Calculated properties

According to rev-vdW-DF2, a single-atom Sb adsorbate on free-standing penta-PdSe₂ monolayer (remark: not checked against measurements) has a formation energy in the neutral charge state (μ_Sb from bulk Sb) of 0.84 eV.
At the rev-vdW-DF2 level, cyclo-C(C)CHCHCHCH adsorbed on Ru(0001) shows a net Bader charge of the adsorbate of -0.78 e, a work function shift on adsorption at 1 adsorbate per 1.02 nm² of -0.69 eV and a highest harmonic wavenumber of the adsorbate of 3098 cm⁻¹.
At the HSE level, the F_O–Vac_O complex in cubic Sc₂O₃ (space group Ia3̄) (lowest-energy configuration for each charge state) (remark: the supercell may bias an open shell's anisotropy; not checked against measurements) shows a ΔEf (q = 0) at a hydrostatic volume change ΔV/V0 = -1.5% of 42 meV, a ΔEf (q = 0) at a hydrostatic volume change ΔV/V0 = +1.5% of -50 meV, a change in defect formation energy at -2% biaxial strain in the (001) plane, most favorable orientation, charge state 0 of -27 meV, a change in defect formation energy at +2% biaxial strain in the (001) plane, most favorable orientation, charge state 0 of -144 meV, an E_form(ε = -1%) − E_form(ε = 0), uniaxial σ ∥ [110], q = 0, lowest-energy orientation of -16 meV and an E_form(ε = +1%) − E_form(ε = 0), uniaxial σ ∥ [110], q = 0, lowest-energy orientation of -34 meV.
According to optB88-vdW//rev-vdW-DF2, the reaction SiCl₃N(CH₃)₂* → N(CH₃)₂* + SiCl₃* on Si-terminated PtSi(011) (axes b < a < c) (remark: the same calculation in rev-vdW-DF2 missed its lab check) has an activation energy from the adsorbed reactant of 0.62 eV and a transition-state energy relative to the gas-phase reactant of -0.37 eV.
At the r²SCAN+rVV10 level, a C atom (bonded to 3 H and Al) of gaseous methylaluminium (AlMe) (isolated molecule) shows a r(C-H) of 1.10 Å and a r(C-Al) of 1.98 Å.
At the optB88-vdW//rev-vdW-DF2 level, OSiO adsorbed on Si-terminated IrSi(011) (axes b < a < c) (remark: the same calculation in rev-vdW-DF2 missed its lab check) shows a ΔE_form with H₂O, SiH₄ and H₂ gases as the energy reference of -3.08 eV.
At the r²SCAN level, an O atom (bonded to 1 Ga and 2 Zn; 3.23 Å from the defect) at an O vacancy (charge 0; the missing O was bonded to 4 Zn; nearest metals Zn at 1.7 Å, Zn at 1.8 Å, Zn at 2.0 Å, Zn at 2.1 Å and Zn at 2.8 Å) in amorphous In-Ga-Zn-O (In:Ga:Zn = 1:1:4) (remark: such values missed their lab check; a learned potential made the glass) shows a ¹⁷O QCC (C_Q) of 3.97 MHz and a quadrupole asymmetry parameter η of 0.38.
According to rev-vdW-DF2, the sublimation In2(dmae)2(Me)4(s) → In2(dmae)2(Me)4(g) (molecular crystal, space group Pccn, 4 formula units per primitive cell) (remark: this method missed its lab check on differences between like compounds; this functional's sublimation energies depend on the pseudopotentials) has an energy of sublimation in the static-lattice approximation of 120.1 kJ/mol, a heat of sublimation at 298 K (approximated as static energy − 2RT) of 115.1 kJ/mol, an energy required to separate the crystal into isolated molecules frozen at their crystal geometry of 125.5 kJ/mol and an intramolecular energy change on going from the crystal conformation to the relaxed gas-phase conformation of -5.4 kJ/mol.
At the LAK on r²SCAN geometries level, an O atom (neighbours Ga at 1.83 Å (which has 4 O), Ga at 1.87 Å (4 O), Ga at 1.90 Å (4 O); 2.7 Å from the defect) at interstitial H (charge 0; as a hydroxyl; nearest metals Ga at 2.1 Å, Ga at 2.5 Å, Ga at 2.6 Å, Ga at 3.0 Å and Ga at 3.0 Å) in a-Ga₂O₃ (remark: a learned potential made the glass; it may ionize in a larger cell; this form is never the stable one in HSE06) shows a l = 0 component of the spin population in the atom's PAW augmentation sphere of 0.011 electrons and a l = 1 projected spin population in the atom's PAW augmentation sphere of 0.049 electrons.
According to HSE06 on r²SCAN geometries, a Zn atom (bonded to 4 O; 2.57 Å from the defect) at interstitial H (charge -1; as a hydroxyl; nearest metals Ga at 2.3 Å, Zn at 2.6 Å, Ga at 2.7 Å, Zn at 2.9 Å and Zn at 3.3 Å) in amorphous In-Ga-Zn-O (In:Ga:Zn = 1:3:2) (remark: such values missed their lab check; a learned potential made the glass; metals trap two of the electrons, and in HSE06 such forms are almost never as stable as charge +1) has a C_Q(⁶⁷Zn) of 14.2 MHz.
According to LDA, Nb,N-codoped t-ZrO₂ (P42/nmc) with 6.25% Nb on the cation sublattice and 3.12% N on the anion sublattice (no applied stress, one SQS realization with cell contents Zr₃₀Nb₂O₆₂N₂) (remark: not checked against measurements) has a smallest pseudocubic lattice constant of 5.027 Å, an intermediate axis length of the pseudocubic unit cell of 5.031 Å and a longest pseudocubic lattice constant of 5.111 Å.
According to r²SCAN, a substitutional nitrogen impurity (N_O) in amorphous In-Ga-Zn-O of composition In:Ga:Zn = 1:1:2 (Fermi level at the conduction band edge, reference states ½N₂ and ½O₂, oxygen site with original nearest neighbors Ga (1.88 Å) and Zn (2.02, 2.07, 2.08 Å)) (remark: a learned potential made the glass; not checked against measurements, and a related check on crystals missed; a single hole may be bound too weakly; one site in one model; may include the glass's own relaxation) has a defect formation energy, q = 0 of 4.46 eV.
According to r²SCAN + T-matrix and Boltzmann transport, Sn_C in 4H-SiC (4H structure, uncharged defect at the h site of the C sublattice, mean over all directions) (remark: this method missed its lab check) has a defect concentration for a 10% reduction in lattice thermal conductivity at 300 K of 1.1e+18 cm⁻³ and a defect concentration for a 50% reduction in lattice thermal conductivity at 300 K of 3.6e+19 cm⁻³.
According to transition-state theory on optB88-vdW//r²SCAN+rVV10, the reaction O-H* + HfCl4 → O-HfCl3* + HCl at a full inhibitor layer of acetic acid (bound by AcOH + OH* → C2H3O2* + H2O; 3.4 per nm²) on amorphous SiO2 with 4.1 OH per nm² (1.45 nm² cell, gas at 10 Pa) (remark: not checked against measurements; one patch of a glass that a learned potential made; the slab has a lower form; with estimated vibrations) has a log10 of the net rate per site in s⁻¹ at 150 °C, ignoring competing reactions of -0.8, a log10 of the net rate per site in s⁻¹ at 250 °C, ignoring competing reactions of 1.2 and a log10 of the net rate per site in s⁻¹ at 350 °C, ignoring competing reactions of 1.0.
According to r²SCAN+rVV10, the reaction [C5H7O2]* + MoCl5 → Cl* + [C5H7O2]MoCl4* at a full inhibitor layer of acetylacetone (enol) (bound by Hacac + OH* → C5H7O2* + H2O; 2.8 per nm²), less one molecule per cell, on wurtzite CoO(0001) with 5.7 bridging OH per nm² (a model of cobalt's native oxide) (1.40 nm² cell) (remark: not checked against measurements; in the adsorbed product the ligand only bridges to the surface; its electronic state is in doubt; other bonds change too) has an energy of the adsorbed products relative to the separated reactants of -3.54 eV.
At the ωB97X-D3(BJ) level, the product complex of the gas-phase reaction HN(CH3)2 + Si(OH)3(Si(OH)3) → SiH(OH)3 + Si(OH)3(N(CH3)2) (singlet; second reactant: a molecular model of an oxygen vacancy, which is an Si-Si bond; surface modeled: silica) shows an interatomic distance R(H-N) for the bond cleaved during the reaction of 2.86 Å, a Mayer bond order (MBO) of the H–N bond cleaved during the reaction of 0.00, a length of the silicon–silicon bond that breaks during the reaction of 3.86 Å, a MBO of the breaking Si–Si bond of 0.00, a H-Si internuclear distance for the bond formed in going from reactants to products of 1.47 Å and a H–Si Mayer BO (bond made in the reaction) of 0.95.